First-principles data

According to rev-vdW-DF2, the band of the Hf-O stretch of O bonded to Hf and In (mixed with the motion of the slab's own bonds; one mode per cell) at the reacting site after the step Hf-O-H* + InMe3 → Hf-O-InMe2* + CH4 (earlier: HfCl4 binds at O-H and loses Cl as HCl, then H2O replaces the grafted group's Cl with OH, releasing HCl (three times)) on low-cristobalite SiO2(101) (single-silanol coverage: 4.9 nm⁻²) (1.6 nm² cell) (remark: such values missed their lab check in r2SCAN+rVV10; the product may have lower forms; less sure, as it couples to atoms that were held) has a harmonic wavenumber of 659 cm-1.